Simulation summary

Q: What does DFT (r2SCAN) give for an O atom (bonded to 1 Ga and 2 Zn; 3.32 Å from the defect) at an O vacancy holding one H (charge -1; as H on metal; the missing O was bonded to 1 Ga and 2 Zn; nearest metals Ga at 1.8 Å, Zn at 2.1 Å, Zn at 2.6 Å, In at 2.9 Å and Ga at 3.1 Å) in amorphous InGaZnO4 of low density (5.53 g/cm³) (remark: not checked against measurements; a learned potential made the glass; the structure isn't a minimum in HSE06; it may ionize in a larger cell; metals trap two of the electrons, and in HSE06 such forms are almost never as stable as charge +1; includes a lasting rearrangement of the glass; without the cell's charged background, about 0.2 eV higher per unit of positive charge; with the core hole its sign may differ)?
A: The initial-state O 1s core-level binding energy shift relative to the O average in the defect-free film is 0.26 eV and the O 1s binding energy shift without final-state effects, relative to the same atom in the absence of the defect is 0.27 eV.

Q: What does ωB97X-D3(BJ) give for gaseous YOCl⁺ (doublet, cation of: chlorooxoyttrium)?
A: The ZPE is 0.073 eV.